Computed values

According to r2SCAN-D4//ωB97X-D3(BJ), the gas-phase dissociative ionization e⁻ + Si(vinyl)Cl2 → SiCl2 + C2H3⁺ + 2 e⁻ (remark: not checked against measurements) has a thermochemical threshold Eth(0 K) of 11.23 eV.